{"compound": "K2SrTaNb5Cl18", "space_group": "P1, triclinic", "method": "HSE06", "volume [Å3/atom]": 25}